Q: What does B2GP-PLYP-D3(BJ)//ωB97X-D3(BJ) give for the gas-phase EI fragmentation RuCl3 + e⁻ → [RuCl2]⁺ + Cl + 2e⁻ (remark: not checked against measurements)?
A: The 0 K thermochemical threshold energy is 12.06 eV.